At the DFT-r2SCAN level, a (101)-oriented surface of tetragonal Ru3Nb4O14 (P42/mnm) shows a surface energy of 1.42 J/m2.
At the DFT-r2SCAN level, a (110)-oriented surface of tetragonal Sc8SbO4(AsO4)7 (I-42m) shows a surface energy of 0.68 J/m2.
At the DFT-r2SCAN level, a (211)-oriented surface of orthorhombic LaDyAl2O6 (Pmn21) shows a surface energy of 1.55 J/m2.
According to r2SCAN+rVV10, the (201) surface of α′-P4Se3 (Pnma) has a surface energy of 0.16 J/m2.
According to DFT-r2SCAN, a (10-10)-oriented surface of hexagonal Mn3Co2As5 (P63/mmc) has a surface energy of 1.02 J/m2.
At the DFT-r2SCAN level, a (213)-oriented surface of chalcopyrite ZnGeP2 shows a surface energy of 1.00 J/m2.
At the r2SCAN+rVV10 level, a (001)-oriented surface of tetragonal RhCuGa2 (P4222) shows a surface energy of 1.62 J/m2.
According to r2SCAN+rVV10, a (100)-oriented surface of tetragonal YAgTe2 (P-421m) has a surface energy of 0.61 J/m2.
At the r2SCAN+rVV10 level, a (100)-oriented surface of orthorhombic Sr3BeO4 (Pbcm) (remark: perhaps lowered by a distortion) shows a surface energy of 0.83 J/m2.
According to DFT-r2SCAN, a (100)-oriented surface of cubic Mg3Pt (Pm-3m) (remark: perhaps lowered by a distortion) has a surface energy of 0.98 J/m2.
At the DFT-r2SCAN level, a (10-10)-oriented surface of hexagonal Hf5CuSn3 (P63/mcm) shows a surface energy of 1.47 J/m2.
At the DFT-r2SCAN level, the (010) surface of MgSiAs2 (Pna21) shows a surface energy of 0.62 J/m2.
According to DFT-r2SCAN, the (10-11) surface of RhAg12Au7Zn8 (R3m) has a surface energy of 1.01 J/m2.
At the DFT-r2SCAN level, the (0001) surface of SrCa3Zr16C12N8 (R-3m) (another cut) shows a surface energy of 2.78 J/m2.
At the DFT-r2SCAN level, a (100)-oriented surface of orthorhombic Pt6Cu5As (Immm) shows a surface energy of 1.73 J/m2.
According to DFT-r2SCAN, a (0001)-oriented surface of trigonal Si25C23 (P3m1) (remark: may be polar) has a surface energy of 3.00 J/m2.
At the r2SCAN+rVV10 level, a (131)-oriented surface of orthorhombic Sm3Ru2In (Cmcm) shows a surface energy of 1.26 J/m2.
According to DFT-r2SCAN, a (110)-oriented surface of monoclinic Pd4Sb (C2/m) has a surface energy of 1.24 J/m2.
At the r2SCAN+rVV10 level, the (11-2) surface of Cd8Sb2Te5 (C2/c) (remark: perhaps lowered by a distortion) shows a surface energy of 0.46 J/m2.
According to r2SCAN+rVV10, a (01-12)-oriented surface of rhombohedral Pb3Ir2Te3 (R-3) (remark: may be polar) has a surface energy of 1.04 J/m2.
At the r2SCAN+D4 level, a (0001)-oriented surface of rhombohedral Ta3V3MoSe14 (R3) shows a surface energy of 0.15 J/m2.
At the DFT-r2SCAN level, the (10-10) surface of Pd3IrTe4 (P-3m1) shows a surface energy of 0.51 J/m2.
At the DFT-r2SCAN level, the (11-2) surface of Co3NiPd2 (Pm) shows a surface energy of 1.99 J/m2.
According to DFT-r2SCAN, a (112)-oriented surface of tetragonal Mg2PCl (I-42d) has a surface energy of 0.48 J/m2.